Computed values

Crystal, Space group, Theory, Calculated bandgap energy [eV]
tetragonal Au5Zn4In, "P4/mmm, tetragonal", DFT (r2SCAN), 0.00